compound	system	theory	remark	result
amorphous Si–Y–Ca–O–N (30.4 at.% Si, 7.1 at.% Y, 2 at.% Ca, 34.5 at.% O and 26 at.% N)	-	r²SCAN+rVV10	a learned potential made the glass	minimum thermal conductivity κ_min at 300 K from the Cahill model 1.2 W/m·K; Cahill minimum lattice thermal conductivity κ_min at high temperature 1.5 W/m·K; longitudinal sound velocity vl 6.85 km/s; shear-wave velocity VS 3.82 km/s
amorphous Al–Hf–Si–Sc–O (11.5 at.% Al, 11.1 at.% Hf, 9.3 at.% Si, 3.9 at.% Sc and 64.1 at.% O)	-	r²SCAN+rVV10	a learned potential made the glass	ε∞ 3.24; εs 10.2
amorphous SiSe (atomic ratio Si:Se = 34:66)	-	r²SCAN+rVV10	a learned potential made the glass; this method failed its lab check; its conductivities tend to be low	κAF at 300 K 0.172 W/m·K; thermal diffusivity coefficient at 300 K 0.149 mm²/s
amorphous Al–Si–O–N (31.1 at.% Al, 11.5 at.% Si, 32.7 at.% O and 24.7 at.% N)	-	r²SCAN+rVV10	a learned potential made the glass	dens. 3.025 g/cm^3; Young's modulus (Y) 176.835 GPa; average coordination number of the cations 4.222; average nearest-neighbor bond length 1.809 Å; formation energy per atom (E_form) -2.267 eV/atom
amorphous Hf–Mg–O–N (22.5 at.% Hf, 22.5 at.% Mg, 30.3 at.% O and 24.8 at.% N)	-	r²SCAN+rVV10	a learned potential made the glass	dens. 7.024 g/cm^3; Young's modulus (Y) 136.583 GPa; average coordination number of the cations 5.007; average nearest-neighbor bond length 2.096 Å; formation energy per atom (E_form) -2.410 eV/atom
amorphous Si–Sr–O–N (32.1 at.% Si, 7.5 at.% Sr, 37.4 at.% O and 22.9 at.% N)	-	r²SCAN+rVV10	a learned potential made the glass; this method failed its lab check; its conductivities tend to be low	κAF at 300 K 0.849 W/m·K; thermal diffusivity coefficient at 300 K 0.448 mm²/s
amorphous Al–Si–O–N (19.8 at.% Al, 19.1 at.% Si, 47.7 at.% O and 13.4 at.% N)	-	r²SCAN+rVV10	a learned potential made the glass	mean Born charge of Al 2.78 e; mean Born charge of N -2.11 e; mean Born charge of O -1.82 e; mean Born charge of Si 3.15 e
amorphous Nb2O5	interstitial Cu	DFT-HSE06	this method failed its lab check; a learned potential made the glass	standard deviation over sites of the +3/+2 transition level above the valence band edge 0.20 eV; standard deviation over sites of the +2/+1 transition level above the valence band edge 0.33 eV
amorphous Si–Al–O–N (29.9 at.% Si, 10 at.% Al, 30.6 at.% O and 29.4 at.% N)	-	r²SCAN+rVV10	a learned potential made the glass	minimum thermal conductivity κ_min at 300 K from the Cahill model 1.4 W/m·K; Cahill minimum lattice thermal conductivity κ_min at high temperature 2.0 W/m·K; longitudinal sound velocity vl 8.45 km/s; shear-wave velocity VS 4.88 km/s
amorphous SiN1.333	rhodium incorporated on the silicon site, mean of the individual site values	DFT-HSE06	this method failed its lab check in oxides; a learned potential made the glass	transition level ε(+1/0) measured from the VBM 0.66 eV; transition level ε(+1/0) measured down from the CBM 3.55 eV; transition level ε(0/-1) measured from the VBM 1.51 eV; transition level ε(0/-1) measured down from the CBM 2.70 eV; transition level ε(-1/-2) measured from the VBM 2.27 eV; transition level ε(-1/-2) measured down from the CBM 1.94 eV
amorphous SiC:H (60 at.% Si, 13 at.% C and 27 at.% H, mass density 1.908 g cm⁻³)	-	r²SCAN+rVV10	a learned potential made the glass; the alloy has partly unmixed; this method failed its lab check; its conductivities tend to be low	κAF(600 K) 0.557 W/m·K
amorphous Si–B–Na–O (16.7 at.% Si, 13.8 at.% B, 10.2 at.% Na and 59.3 at.% O)	-	r²SCAN+rVV10	a learned potential made the glass	longitudinal sound velocity vl 4.89 km/s; shear-wave velocity VS 2.88 km/s
amorphous In33.7Zn7.9O58.4	-	r²SCAN+rVV10	a learned potential made the glass; this method failed its lab check; its conductivities tend to be low	κAF(600 K) 0.916 W/m·K
amorphous Zr–Al–Ti–O (26.2 at.% Zr, 4.1 at.% Al, 3.7 at.% Ti and 66 at.% O)	-	r²SCAN+rVV10	a learned potential made the glass; this method failed its lab check; its conductivities tend to be low	κAF(100 K) 0.485 W/m·K; κAF(150 K) 0.703 W/m·K; κAF(200 K) 0.861 W/m·K; κAF(250 K) 0.972 W/m·K; κAF(400 K) 1.15 W/m·K; κAF(500 K) 1.20 W/m·K
amorphous Ga–Ta–O (16.7 at.% Ga, 16.7 at.% Ta and 66.7 at.% O)	-	r²SCAN+rVV10	a learned potential made the glass	dens. 6.558 g/cm^3; Young's modulus (Y) 93.495 GPa; average coordination number of the cations 5.059; average nearest-neighbor bond length 1.929 Å; formation energy per atom (E_form) -2.582 eV/atom
amorphous In–Sn–Si–O (17 at.% In, 11.2 at.% Sn, 8 at.% Si and 63.8 at.% O)	-	r²SCAN+rVV10	a learned potential made the glass	ε∞ 3.83; εs 15.0